{"formula": "tetragonal Cs3RbS2", "sg": "P-4m2", "case": "pressure: 1 GPa", "xc": "DFT (r2SCAN)", "calculated minimum direct energy gap [eV]": 2.424}